Simulation summary

Within optB88-vdW//r2SCAN+rVV10, the reaction Ru(chd)(CO)2* + H2 → Ru(chd)(CO)(H2)* + CO on β-Si3N4(0001) with 6.0 OH and 6.0 NH per nm², carrying the product of Ru(chd)(CO)3 → Ru(chd)(CO)2* + CO (1.50 nm² cell) (remark: not checked against measurements; the reference surface relaxed to a lower form; the slab has a lower form) is found to have an activation barrier (from the adsorbed state) of 1.54 eV, a transition-state energy (relative to the separated reactants) of 1.44 eV, a largest barrier from a minimum on the path itself of 1.58 eV, a reaction energy (from the separated reactants to the adsorbed products) of 1.25 eV, a reaction energy (from the separated reactants to the separated products) of 1.37 eV and a desorption energy of the gaseous product of 0.11 eV.

The reaction C4H12NOSi* + H* → C4H13NOSi at a full inhibitor layer of bis(dimethylamino)dimethylsilane (bound by SiMe2(NMe2)2 + H* → SiC4H12N* + C2H7N; 2.0 per nm²) on model native oxide of Mo: a-MoO₃, 4.1 OH nm⁻² (1.46 nm² cell) was studied in rev-vdW-DF2//r2SCAN+rVV10 (remark: r2SCAN+rVV10 missed its lab check on layers' densities and losses; one patch of a glass that a learned potential made), where its activation barrier equals 1.58 eV and its reaction energy (to the separated products) equals 1.90 eV.

Within r2SCAN+rVV10, the reaction Si-H* + Hf(OiPr)4 → Si-Hf(OiPr)3* + iPrOH (Hf(OiPr)4 = tetraisopropoxohafnium) on Si(100)-(2×1), with one H on each dimer atom (2.36 nm² cell) (remark: this method missed its lab check on barriers) is found to have an activation barrier (from the adsorbed state) of 1.10 eV and a transition-state energy (relative to the separated reactants) of 0.35 eV.

Within rev-vdW-DF2//r2SCAN+rVV10, the reaction Mo(NtBu)2(NMe2)* + H2 → MoH(NtBu)2* + HNMe2 on amorphous WO3 with 4.1 OH per nm² (a model of tungsten's native oxide), carrying the product of O-H* + Mo(NtBu)2(NMe2)2 → O-Mo(NtBu)2(NMe2)* + HNMe2 (1.46 nm² cell) (remark: not checked against measurements; one patch of a glass that a learned potential made; the precursor's own reaction is doubtful) is found to have an activation barrier (from the adsorbed state) of 1.36 eV, a transition-state energy (relative to the separated reactants) of 1.26 eV, a reaction energy (from the separated reactants to the adsorbed products) of -0.07 eV, a reaction energy (from the separated reactants to the separated products) of 0.56 eV and a desorption energy of the gaseous product of 0.63 eV.

The reaction C2F3O2* → C2F3O* + O* at a full inhibitor layer of CF3COOH (bound by CF3COOH → C2O2F3* + ½ H2; 5.6 per nm²) on TiN (100), bare (1.78 nm² cell) was studied in RPBE//r2SCAN+rVV10 (remark: r2SCAN+rVV10 missed its lab check on layers' densities and losses), where its activation barrier equals 2.90 eV.

The reaction hexyne → C6H10* (in which its C bonds to the surface's N; hexyne = 3-hexyne) on distorted cubic TaN(100), bare (1.54 nm² cell) was studied in r2SCAN+rVV10 (remark: this method missed its lab check on barriers; a structure isn't fully relaxed; the ideal slab's distortion is peculiar to this cell), where its activation barrier (from the adsorbed state) equals 1.33 eV and its transition-state energy (relative to the separated reactants) equals -1.13 eV.

The reaction Ru(tmm)(CO)2* + H2 → RuH(CO)2(tmm·H)* (and then RuC6H8O2 leaves to the gas) on amorphous HfO2 with 6.7 OH per nm², carrying the product of Ru(tmm)(CO)3 → Ru(tmm)(CO)2* + CO (1.19 nm² cell) was studied in rev-vdW-DF2//r2SCAN+rVV10 (remark: not checked against measurements; one patch of a glass that a learned potential made), where its activation barrier (from the adsorbed state) equals 0.71 eV, its transition-state energy (relative to the separated reactants) equals 0.59 eV, its reaction energy (from the separated reactants to the adsorbed products, with the surface annealed) equals -0.64 eV, its reaction energy (from the separated reactants to the separated products, with the surface annealed) equals 0.01 eV and its desorption energy of the gaseous product equals 0.65 eV.

The reaction AlMe2(OiPr) → C5H12AlO* + H* (by C-H scission; AlMe2(OiPr) = isopropoxodimethylaluminium) on Ru(0001) surface covered by disordered RuO₂ with 3.8 OH/nm² (Ru native-oxide model) (1.57 nm² cell) was studied in r2SCAN+rVV10 (remark: this method missed its lab check on barriers; a lower, reacted state exists; one patch of a glass that a learned potential made; other bonds change too; the adsorbed molecule has a nearly broken bond; the reference surface relaxed to a lower form), where its activation barrier (from the adsorbed state) equals 1.91 eV.

Within r2SCAN+rVV10, the reaction MoO2Cl2 → MoO2Cl* + Cl* on W(110), with half a layer of O in threefold hollows (2×1) (1.13 nm² cell) (remark: this method missed its lab check on barriers; a bond of the adsorbed molecule is much longer than in the gas; a lower path may exist; a structure isn't fully relaxed; other bonds change too) is found to have an activation barrier (from the adsorbed state) of 0.24 eV.

Within HSE06-D3(BJ)//r2SCAN+rVV10, the reaction RuEt(CO)2* + H2 → RuH(CO)2* + C2H6 on hydroxylated monoclinic ZrO2(-111), with 4.5 bridging OH per nm², carrying the product of O-H* + RuCpEt(CO)2 → O-RuEt(CO)2* + CpH (1.33 nm² cell) (remark: not checked against measurements; a higher saddle may lie on the way; the reference surface relaxed to a lower form) is found to have an activation barrier (from the adsorbed state) of 0.54 eV and a transition-state energy (relative to the separated reactants) of 0.43 eV.

Within rev-vdW-DF2//r2SCAN+rVV10, the reaction Hf(MeCp)2Me2 → C14H19Hf* + H* (by C-H scission; Hf(MeCp)2Me2 = dimethylbis(methylcyclopentadienyl)hafnium) on bare Ru(0001) (1.57 nm² cell) (remark: r2SCAN+rVV10 missed its lab check on barriers; a higher saddle may lie on the way; a lower path may exist; the adsorbed molecule has a nearly broken bond) is found to have an activation barrier (from the adsorbed state) of 0.33 eV.

The reaction SiC4H11* → C4H9* + SiH* + H* at a full inhibitor layer of butylsilane (bound by SiH3(nBu) → SiC4H11* + ½ H2; 6.1 per nm²) on clean Cu(111) (1.48 nm² cell) was studied in optB88-vdW//r2SCAN+rVV10 (remark: r2SCAN+rVV10 missed its lab check on layers' densities and losses; a higher saddle may lie on the way; a surface atom is also pulled from its site), where its activation barrier equals 2.04 eV.

The reaction N-H* + Ru(PhEt)(Et-chd) → N-Ru(PhEt)(Et-chd·H)* (Ru(PhEt)(Et-chd) = (1-ethyl-1,4-cyclohexadiene)(ethylbenzene)ruthenium) on amorphous Si2N2O with 1.7 NH2, 3.4 OH and 3.4 NH per nm² (1.18 nm² cell) was studied in rev-vdW-DF2//r2SCAN+rVV10 (remark: r2SCAN+rVV10 missed its lab check on barriers; a lower path may exist; its edge-sharing tetrahedra may be unusually reactive; one patch of a glass that a learned potential made; the slab has a lower form), where its activation barrier (from the adsorbed state) equals 1.77 eV and its transition-state energy (relative to the separated reactants) equals 0.94 eV.

Within optB88-vdW//r2SCAN+rVV10, the reaction C6H6O3P* + H* → PhPO3H2 at a full inhibitor layer of phenylphosphonic acid (bound by PhPO3H2 + OH* → PC6H6O3* + H2O; 3.4 per nm²) on amorphous SiO₂ with 4.1 OH/nm² (1.45 nm² cell) (remark: r2SCAN+rVV10 missed its lab check on layers' densities and losses; one patch of a glass that a learned potential made; the saddle may be that of another motion; the slab has a lower form) is found to have an activation barrier of 2.26 eV.

Within rev-vdW-DF2//r2SCAN+rVV10, the reaction MoCl5 → MoCl4* + Cl* at a full inhibitor layer of aniline (bound by aniline + OH* → C6H6N* + H2O; 3.3 per nm²) on hydroxylated hexagonal La2O3(0001), with 10.0 OH per nm² (1.20 nm² cell) (remark: not checked against measurements; a higher saddle may lie on the way; an unconfirmed saddle; other bonds change too; the adsorbed precursor is ionized, so this holds only at about one per cell; the inhibitors move aside, over an unknown barrier; the slab has a lower form; the surface has many forms, and lower ones may exist) is found to have an activation barrier (from the adsorbed state) of 0.89 eV.

Within ωB97M-V//r2SCAN+rVV10, the reaction C4H10O3P* + H2O → BuPO3H2 + OH* at a full inhibitor layer of butylphosphonic acid (bound by BuPO3H2 + OH* → PC4H10O3* + H2O; 5.4 per nm²) on amorphous Al₂O₃ with 7.2 OH/nm² (1.11 nm² cell) (remark: r2SCAN+rVV10 missed its lab check on layers' densities and losses; one patch of a glass that a learned potential made; the reference surface relaxed to a lower form; the slab has a lower form) is found to have an activation barrier (from the adsorbed state) of 1.14 eV and a transition-state energy (relative to the separated reactants) of 0.71 eV.

The reaction C2H5O* + H2 → EtOH + H* at a full inhibitor layer of ethanol (bound by EtOH + OH* → C2H5O* + H2O; 4.7 per nm²) on amorphous Ta₂O₅ with 4.7 OH/nm² (1.27 nm² cell) was studied in optB88-vdW//r2SCAN+rVV10 (remark: r2SCAN+rVV10 missed its lab check on layers' densities and losses; a higher saddle may lie on the way; an unconfirmed saddle; one patch of a glass that a learned potential made; the slab has a lower form), where its activation barrier (from the adsorbed state) equals 1.30 eV and its transition-state energy (relative to the separated reactants) equals 1.19 eV.

The reaction WCl4* + H2 → WHCl3* + HCl on Cu₂O(100) with 5.6 μ-OH per square nanometre (modelling native copper oxide) carrying the O-WCl₄* from O-H* + WCl₅ → O-WCl₄* + HCl (1.43 nm² cell) was studied in rev-vdW-DF2//r2SCAN+rVV10 (remark: not checked against measurements), where its activation barrier (from the adsorbed state) equals 1.17 eV, its transition-state energy (relative to the separated reactants) equals 1.26 eV, its reaction energy (from the separated reactants to the adsorbed products) equals 0.87 eV, its reaction energy (from the separated reactants to the separated products) equals 1.26 eV and its desorption energy of the gaseous product equals 0.39 eV.

The reaction MoCl5 → MoCl4* + Cl* at a full inhibitor layer of benzenethiol (bound by PhSH → C6H5S* + ½ H2; 2.0 per nm²), less one molecule per cell, on bare Mo(110) (1.54 nm² cell) was studied in rev-vdW-DF2//r2SCAN+rVV10 (remark: not checked against measurements; its electronic state is in doubt), where its activation barrier (from the adsorbed state) equals 0.11 eV.

Within optB88-vdW//r2SCAN+rVV10, the reaction Mo(NMe2)3* + H2 → MoH(NMe2)2* + HNMe2 on amorphous TiO2 with 4.1 OH per nm², carrying the product of O-H* + Mo(NMe2)4 → O-Mo(NMe2)3* + HNMe2 (1.46 nm² cell) (remark: not checked against measurements; a lower path may exist; one patch of a glass that a learned potential made; the precursor's own reaction is doubtful) is found to have an activation barrier (from the adsorbed state) of 0.88 eV and a transition-state energy (relative to the separated reactants) of 0.81 eV.

The reaction O-H* + RuCpEt(CO)2 → O-Ru(C5H5)(CO)2* + C2H6 (RuCpEt(CO)2 = dicarbonyl(cyclopentadienyl)(ethyl)ruthenium) on native cobalt oxide, modelled as wurtzite CoO(0001) with 5.7 bridging OH/nm² (1.40 nm² cell) was studied in rev-vdW-DF2//r2SCAN+rVV10 (remark: r2SCAN+rVV10 missed its lab check on barriers; this method nearly closes the oxide's gap), where its activation barrier (from the adsorbed state) equals 1.63 eV and its transition-state energy (relative to the separated reactants) equals 1.10 eV.

Within RPBE//r2SCAN+rVV10, the reaction Hf(NEtMe)4 → C12H31HfN4* + H* (by C-H scission; Hf(NEtMe)4 = tetrakis(ethylmethylamido)hafnium) on bare Co(0001) (1.47 nm² cell) (remark: r2SCAN+rVV10 missed its lab check on barriers) is found to have an activation barrier (from the adsorbed state) of 0.58 eV and a transition-state energy (relative to the separated reactants) of 1.89 eV.